{"formula": "a-SiO2 (4.1 OH/nm²)", "case": "MoCl5 adsorbed on a full inhibitor layer of dichlorodimethylsilane (bound by SiMe2Cl2 + H* → SiC2H6Cl* + HCl; 2.8 per nm²), less one molecule per cell,, 1.45 nm² supercell", "xc": "transition-state theory on rev-vdW-DF2//r²SCAN+rVV10", "remark": "not checked against measurements; one patch of a glass that a learned potential made; the slab has a lower form; with estimated vibrations", "log10 of the first-order rate constant for molecular desorption in s⁻¹ at 250 °C": 12.3}